Computed values

SnGeS2Se2, sheet / PBEsol / VBM depth below vacuum 5.94 eV
trigonal Zn4Mg2Se3Te3 (#156), V_Mg (q = 0) (next to 3 Se and 1 Te), 36 atoms/cell / PBE+D3 (remark: doubtful: the moment doesn't fit the electron count, so bands are partly filled on this k-mesh) / total spin moment m_s of the cell 0.730 μ_B / maximum spin magnetic moment on a single atom 0.141 μ_B
tetragonal CdHg4Te5 (cadmium mercury telluride) (#119) / PBEsol+D3 / lowest zone-centre optic mode frequency (negative when imaginary) 15.78 cm^-1
tetragonal lithium zinc thiophosphate(100) surface (#82), slab thickness = 14.3 Å / HSE06@PBE / calculated min. direct gap 3.893 eV